Calculated properties

pristine Ti(0001), surface Ti atom (bonded to H and 9 Ti; level with the adsorbate-free surface's top heavy atom; one of 2 alike) beside the adsorbed product of the step H2O → OH* + H* (H2O dissociates at a bond to H), areal coverage of 0.84 per square nanometer by RPBE ΔSCF on r2SCAN+rVV10 geometries (remark: its lab check passed, but had no case like this; the product may have lower forms) -> Ti 2p3/2 binding energy (referenced to the Fermi level, calibrated to one measured line) 453.74 eV, Ti 2p3/2 core-level shift with respect to the substrate line 0.01 eV